## an O vacancy near the interface of Al2O3 on Ge(001), 0.4 Å into the amorphous Al2O3 from interface 1, the upper (001) face of Ge against Al2O3, at a site bonded to 1 Al + 2 Ge, Fermi level at the VBM of Ge, against O2 molecules
HISS results
remark: one site in one model; includes a wider rearrangement of the stack; the carrier is trapped on other atoms nearby; its rebonding leaves an atom further out short of a bond; not checked against measurements
defect formation energy in charge state -1: 4.85 eV
defect formation energy in charge state -2: 5.64 eV